Calculated properties

Ga4PAs2Sb (Amm2), neutral Ga vacancy (V_{Ga}) (next to 2 As and 2 Sb), 32 atoms per supercell / DFT-PBEsol / theoretical gap between the highest occupied and lowest unoccupied levels: 0.000 eV
Sn2GeS3Se3 (P3m1), neutral interstitial Sn (Sn_{i}), 36 atoms per supercell / optB86b-vdW / theoretical gap between the highest occupied and lowest unoccupied levels: 0.000 eV
In4AlAs5 (I-4), Hg-on-In substitution (Hg_{In}), on 1 of 16 sublattice sites / DFT-HSE06 / theoretical gap between the highest occupied and lowest unoccupied levels: 0.000 eV
HgZn3S3Te (P3m1), Se-on-Te substitution (Se_{Te}), on 1 of 4 sublattice sites / DFT-PBEsol / theoretical gap between the highest occupied and lowest unoccupied levels: 0.033 eV
CdHg2STe2 (Cm) / DFT-PBEsol / theoretical gap between the highest occupied and lowest unoccupied levels: 0.000 eV
GaAlAsSb (P-4m2), neutral antisite Sb on the Al sublattice (Sb_{Al}) (next to 4 As), 32 atoms per supercell / DFT-HSE06 / theoretical gap between the highest occupied and lowest unoccupied levels: 0.000 eV
Ta2Nb6AsP7 (Amm2), W-on-Nb substitution (W_{Nb}) (site 4 of 4), on 1 of 12 sublattice sites / DFT-HSE06 / theoretical gap between the highest occupied and lowest unoccupied levels: 0.000 eV
SrSi2-type BaSi2 / r²SCAN+D3(BJ) / theoretical gap between the highest occupied and lowest unoccupied levels: 0.170 eV